Simulation summary

Q: What does r2SCAN+rVV10 give for the band of the bend of OH bonded to Hf and Si (one mode per cell) at the reacting site after the step O-HfCl3* + MeOH → O-HfCl2(OMe)* + HCl (earlier: HfCl4 binds at O-H and loses Cl as HCl) on α-cristobalite SiO2(101) with a single-silanol density of 4.9 nm⁻² (cell area 1.6 nm²) (remark: the product may have lower forms)?
A: The band composition (share of the assigned motion) is 69 %.